crystal; system; method; remark; result
reaction Ni(iPr-amd)* → Ni(CH3CH(CH3)NC(CH3)NC(CH3)CH3)* + H* on Al/Ni-terminated NiAl(110); iPr-amd: N,N'-diisopropylacetamidinate; RPBE//rev-vdW-DF2; -; transition-state energy relative to the adsorbed reactant 1.29 eV
reaction 3 MoO2Cl2(g) → Mo(s) + 2 MoOCl3(g) + 2 O2(g); -; optB88-vdW//rev-vdW-DF2; this method missed its lab check, putting depositions too far uphill; "reaction energy from total electronic energies 10.55 eV; reaction free energy ΔG(T = 200 °C, p_i = 1 bar for each gas) 9.60 eV; reaction free energy ΔG(T = 300 °C, p_i = 1 bar for each gas) 9.41 eV; reaction free energy ΔG(T = 400 °C, p_i = 1 bar for each gas) 9.22 eV"
reaction Al(N(CH3)2)(CH3)* → Al(N(CH3)2)* + CH3* on Al-terminated γ-TiAl(110); -; harmonic transition-state theory on r2SCAN+rVV10//rev-vdW-DF2; "the same calculation in rev-vdW-DF2 missed its lab check on barriers; only an estimate, as no saddle converged; the slab's lower magnetic state isn't used"; "log10 of the forward rate constant in s⁻¹ at 200 °C 1.5; log10 of the forward rate constant in s⁻¹ at 300 °C 3.4; log10 of the forward rate constant in s⁻¹ at 400 °C 4.8; log10(k_rev/s⁻¹) at 300 °C, per site at unit coverages 11.5"
gas-phase reaction HfCp(OtBu)3 → HfCp(OH)(OtBu)2 + Me2C=CH2; -; transition-state theory on r2SCAN-D4//PBE0-D3(BJ); not checked against measurements; "log10(k∞/s⁻¹) at 200 °C -12.4; log10(k∞/s⁻¹) at 300 °C -8.0; log10(k∞/s⁻¹) at 400 °C -4.9"
W6/Pt(111); unreacted on the surface; RPBE; "the same calculation in r2SCAN+rVV10 missed its lab check; rests on an intact structure that is metastable against reacting with the surface"; energy of the heaped or upright form less the flat-lying form -0.03 eV
amorphous organosilicate dielectric (SiCOH) containing one -CH3 group per silicon atom (simulated as Si22C22O33H66); reaction Si-CH3 + HCl → Si-Cl + CH4 of one molecule with one Si-CH3 bond, average of 3 typical bonds; rev-vdW-DF2 on r2SCAN+rVV10 geometries; "barely checked against measurements; the glass is a bond-switching model; probably about 0.2 eV too low, to judge by coupled cluster on molecules"; "transition-state energy relative to the gas-phase molecule and pristine glass 1.62 eV; transition-state energy above the molecule's lowest state beside the bond 2.09 eV"
amorphous InGaZnO_x (In/Ga/Zn molar ratio 2/2/1); O atom (bonded to 1 In and 2 Ga at 1.83 to 2.16 Å), no defects, quench #6; r2SCAN with semicore states; "such values missed their lab check; a learned potential made the glass"; ¹⁷O quadrupole coupling C_Q (eQV_zz/h) 3.72 MHz
the aqueous cleavage of the Si-O bond of Si(CH2NH2)(OH)2-OSiH3 (a cluster model of a low-k film or a silane's monolayer) by HF2⁻; 3 further explicit waters, etchant at 1 mol/L, associative path; LC-ωPBE-D3(BJ)/SMD//B3LYP-D4; "this method missed its lab check; the change with temperature is unreliable"; decadic logarithm of the Eyring–Polanyi rate per bond in s⁻¹ at 80 °C with etchant at 1 mol dm⁻³ 5.2